Computed values

Crystal  Functional  Remark  Energy of O(ads) [eV]
+1% strained Pt/Pd/Au(111) surface at a temperature of 300 °C and a pressure of 100 Pa  Ours   (PBE)  counted from water less hydrogen  0.47
Cu3Pd/Ir(111), 35 °C, 100 Pa  Ours   (PBE)  counted from water less hydrogen  0.67
Os(0001) at +1% strain, 400 °C, 10000 Pa  Ours   (PBE)  counted from water less hydrogen  -0.13
Pt3Rh/Rh(111) (T = 250 °C, p = 10000 Pa)  Ours   (PBE)  counted from water less hydrogen  1.51